Calculated properties

When the •Si≡Si3 defect near the HfSiO4/Si(001) interface (0.6 Å into the Si from interface 1, the upper (001) face of Si against HfSiO4, total charge 0, reaction: Si• + HF → Si-F + H) is calculated with DFT-HSE06 (remark: one path at one site in one model; the released atom ends up bonded, not free; more than one step, with one saddle converged; not checked against measurements), the energy of the transition state relative to the neutral dangling bond alone and HF in the gas is 0.95 eV.
We ran DFT-r2SCAN on a Ge dangling bond (backed by two Ge and one O) near the interface of Al2O3 on Ge(001) (0.3 Å into the Ge from interface 2, the lower (001) face of Ge against Al2O3, total charge 0, reaction: Ge• + HF → Ge-F + H) (remark: one path at one site in one model; the released atom ends up bonded, not free; a doubtful saddle; no saddle lies above both ends; not checked against measurements) and found that its energy of the transition state relative to the neutral dangling bond alone and HF in the gas is -0.01 eV.
We ran RPBE on a dangling bond on a Ga atom back-bonded to two As and one O, near the interface between Al2O3 and GaAs(001) terminated by Ga (0.8 Å into the GaAs from interface 1, the upper cation-terminated (001) face of GaAs against Al2O3, total charge 0, reaction: Ga• + HF → Ga-F + H) (remark: one path at one site in one model; the released atom ends up bonded, not free; not checked against measurements) and found that its energy of the transition state relative to the neutral dangling bond alone and HF in the gas is 0.67 eV and its reaction energy from separated reactants to separated products is 0.63 eV.
We ran DFT-r2SCAN on a dangling bond of O3≡Si• type near the SiO2/Si0.5Ge0.5(001) interface (Si0.5Ge0.5 strained to Si) (3.6 Å into the amorphous SiO2 from interface 2, total charge 0, reaction: Si• + HF → Si-F + H) (remark: one path at one site in one model; the released atom ends up bonded, not free; more than one step, with one saddle converged; not checked against measurements) and found that its energy of the transition state relative to the neutral dangling bond alone and HF in the gas is 0.55 eV.
We ran DFT-r2SCAN on the •Si≡Si3 defect near the Al2O3/Si(001) interface (0.5 Å into the Si from interface 2, the lower (001) face of Si against Al2O3, total charge 0, reaction: Si• + HF → Si-F + H) (remark: one path at one site in one model; the released atom ends up bonded, not free; an end point may not be fully relaxed; more than one step, with one saddle converged; not checked against measurements) and found that its energy of the transition state relative to the neutral dangling bond alone and HF in the gas is -0.15 eV.
We ran HISS on a Si dangling bond (backed by two Si and one Ge, a model of the Pb1 centre) near the interface of SiO2 on Si0.75Ge0.25(001) strained to Si (1.0 Å into the Si0.75Ge0.25 from interface 1, total charge 0, reaction: Si• + HF → Si-F + H) (remark: one path at one site in one model; a route with other bond changes is lower; an end point may not be fully relaxed; more than one step, with one saddle converged; not checked against measurements) and found that its energy of the transition state relative to the neutral dangling bond alone and HF in the gas is 1.98 eV.
We ran DFT-HSE06 on a Si dangling bond (backed by one Ge, one O and one Si) near the interface of HfO2/SiO2 on Si0.75Ge0.25(001) strained to Si (0.6 Å into the Si0.75Ge0.25 from interface 1, the upper (001) face of Si0.75Ge0.25 against SiO2, total charge 0, reaction: Si• + HF → Si-F + H) (remark: one path at one site in one model; the released atom ends up bonded, not free; an end point may not be fully relaxed; not checked against measurements) and found that its energy of the transition state relative to the neutral dangling bond alone and HF in the gas is 0.98 eV, its energy of the final state relative to the neutral dangling bond alone and HF in the gas is -0.82 eV and its reaction energy from separated reactants to separated products is -0.01 eV.
We ran DFT-r2SCAN on a dangling bond on an As atom bonded to one Al, one Ga and one In, near the interface of Al2O3 with As-terminated In0.5Ga0.5As(001) (1.1 Å into the In0.5Ga0.5As from interface 1, the upper As-terminated (001) face of In0.5Ga0.5As against Al2O3, total charge 0, reaction: among the atoms of As• + HF, a step that breaks F-H and forms As-H) (remark: one path at one site in one model; a more direct path may be much lower; not checked against measurements) and found that its energy of the transition state relative to the neutral dangling bond alone and HF in the gas is 0.03 eV.